Computed values

Within PET-MAD-S 1.6+D3(BJ) (machine-learned potential), trigonal In2Ca2S5 [P-3m1] (ε_biax = +1.6% in the (0001) plane) is found to have a strain energy of 3.868 meV/atom and a half-trace of the in-plane stress tensor (compression negative) of 1.521 GPa. BeSe [P63/mmc] was studied in rev-vdW-DF2, where its volume per atom equals 14.8 Å3/atom. MgY2B6 [P6/mmm] was studied in r²SCAN, where its phonon-induced electrical resistivity parallel to the basal plane at 300 K equals 56.40 micro-ohm cm, its c-axis electron-phonon resistivity at 300 K equals 19.70 micro-ohm cm, its e-ph coupling constant equals 0.519 and its mean free path le of conduction electrons at 300 K equals 5.846 nm. Within HSEsol, D022 Al3Nb is found to have a D(E) averaged from about 0.4 eV below to about 0.4 eV above EF of 0.123 states/eV per atom and a highest phonon frequency at q = 0 for the cell used in the calculation of 392.8 cm⁻¹. Within GGA-PBEsol, rhombohedral GaZnNiSr [R3m] is found to have an elastic constant C13 of 21.07 GPa, an elastic constant C33 of 90.47 GPa, an elastic constant C44 of 11.73 GPa, a ν_VRH of 0.314, a longitudinal sound speed in the polycrystalline material of 4.066 km s⁻¹ and an aggregate shear-wave velocity VS of 2.118 km s⁻¹. hexagonal RhNiY [P-6m2] was studied in r²SCAN, where its volume per atom equals 18.2 Å3/atom. tetragonal Al3N2P [I-4m2] was studied in HISS, where its bulk modulus K equals 163 GPa. Within HSE06, rhombohedral Al3Ga4PAs6 [R3m] is found to have a volume per atom of 22.6 Å3/atom.